Task: estimate the DFT-PBE result for a slab model of the (001) surface of intermetallic CoAl6 (about 13 Å thick, with titanium in place of the outermost aluminum).
Answer: mean density of states in a window of roughly ±0.2 eV centred on EF 0.607 states/eV per atom, spin polarisation in the vicinity of the Fermi level 7.65 % and maximum spin magnetic moment on a single atom 0.146 μ_B